Within PET-OMat-S (machine-learned potential), Ag2FeSnSe2S2 (Pc) (remark: not the ground state) is found to have a bulk modulus B of 49 GPa. Within r2SCAN meta-GGA, BaZnGe3 (I4mm) is found to have a ΔHf of -0.35 eV per atom. Within LAK, ScSn2Ge (Cmcm) (remark: doubtful: it includes the strain energy of another functional's geometry) is found to have a ΔHf of -0.07 eV per atom. Within HSE06 hybrid DFT, the N_O defect (site 1 of 3) in ScAg3As2O8 (C2/m) (1 in 16) is found to have a calculated largest energy gap near the Fermi level of 1.962 eV, a calculated HOMO-LUMO energy gap ΔEHL of 1.962 eV, a total spin magnetic moment of the cell of 1 Bohr magnetons and a maximum spin magnetic moment on a single atom of 0.654 Bohr magnetons.